DFT results

A vacancy on the O sublattice (V_O) in trigonal yttrium oxide sulfide was studied in the study of a defect in DD-RSH-CAM (on r2SCAN's structures), where its defect acceptor level above the VBM (DD-RSH-CAM) equals 4.44 eV, its deepest defect level from the nearest band edge (DD-RSH-CAM) equals 2.35 eV and its anion vacancy donor level below the conduction band minimum (DD-RSH-CAM) equals 1.57 eV.